First-principles data

Formula; Theory; Remark; Minimum energy thermochemically required for the reaction at 0 K [eV]
the gas-phase dissociative electron attachment e⁻ + Zr(GeH3)(NMe2)3 → Zr(NMe2)3 + GeH3⁻; PBE0-D3(BJ)//ωB97X-D3(BJ); not checked against measurements; 1.31
the gas-phase ion-pair formation e⁻ + Pt(MeCp)Me2(NH2) → PtMe2(NH2)⁺ + MeCp⁻ + e⁻; ωB97M-V//ωB97X-D3(BJ); not checked against measurements; 8.33
gas-phase ion-pair formation e⁻ + Ti(NMe2)2(OH)2 → Ti(NMe2)(OH)2⁻ + NMe2⁺ (rearranged) + e⁻; PBE0-D3(BJ)//ωB97X-D3(BJ); "not checked against measurements; a ground state's spin is unsure"; 8.90
gas-phase ion-pair formation e⁻ + BMe2(tBu) → BMe(tBu)⁺ + CH3⁻ + e⁻; ωB97M-V//ωB97X-D3(BJ); not checked against measurements; 10.07
gas-phase ion-pair formation e⁻ + PH(NEtMe)2 → P(NEtMe)2⁺ + H⁻ + e⁻; CCSD(T)//ωB97X-D3(BJ); not checked against measurements; 7.81
gas-phase dissociative electron attachment e⁻ + BMe2(OPh) → BMe(OPh)⁻ + CH3; r2SCAN-D4//ωB97X-D3(BJ); not checked against measurements; 3.87
gas-phase dissociative ionization e⁻ + SbH(NEtMe)2 → SbH(NEtMe) + NEtMe⁺ (rearranged) + 2 e⁻; B2GP-PLYP-D3(BJ)//ωB97X-D3(BJ); not checked against measurements; 7.33
the gas-phase ion-pair formation e⁻ + FeCp(OH) → Fe(OH)⁺ + Cp⁻ + e⁻; CCSD(T)//ωB97X-D3(BJ); not checked against measurements; 9.66
gas-phase dissociative ionization e⁻ + V(OH)(OEt)3 → V(OH)(OEt)2⁺ + OEt + 2 e⁻; PBE0-D3(BJ)//ωB97X-D3(BJ); "not checked against measurements; a structure keeps a stray imaginary mode"; 10.05
the gas-phase dissociative ionization e⁻ + MoO2Cl2(OH2) → MoOCl2(OH2) + O⁺ + 2 e⁻; CCSD(T)//ωB97X-D3(BJ); "not checked against measurements; a large triples correction"; 19.31
the gas-phase dissociative ionization e⁻ + Hf(OMe)4(NMe3) → Hf(OMe)3(NMe3) + OCH3⁺ (rearranged) + 2 e⁻; r2SCAN-D4//ωB97X-D3(BJ); not checked against measurements; 12.36
gas-phase dissociative ionization e⁻ + Se(NH2)(NHtBu) → Se(NHtBu) + NH2⁺ + 2 e⁻; ωB97M-V//ωB97X-D3(BJ); not checked against measurements; 13.32